Calculated properties

transition-state theory on optB88-vdW//r2SCAN+rVV10 (no better than guessing on published processes) predicts that the initial uptake of Mo(CO)6 after the inhibitor 1,3-dimethylimidazol-2-ylidene (100 Pa; a layer with a one-molecule gap in each cell wherever it stays, which leaves SiO2 with none) on bare Mo(110) versus amorphous SiO2 with 4.1 OH per nm² (precursor at 10 Pa) (remark: r2SCAN+rVV10 missed its lab check on sticking probabilities; first steps on ideal surfaces, not a film's selectivity; one patch of a glass that a learned potential made; the slab has a lower form; this approach missed its lab check on selectivity; uptake on Mo(110) is rough; uptake on SiO2 may be too high) has a log10 of the ratio of the uptake rate on Mo(110) to that on SiO₂ at 150 °C of 7.1, a log10 of the ratio of the uptake rate on Mo(110) to that on SiO₂ at 250 °C of 6.6 and a log10 of the ratio of the uptake rate on Mo(110) to that on SiO₂ at 350 °C of 6.2.